Calculated properties

r2SCAN gives Al8CuSc2 [No. 123] a colour CIELAB (L*) of 80, a colour CIELAB (a*) of -2, a colour CIELAB (b*) of -3 and a colour CIELAB (C*) of 4.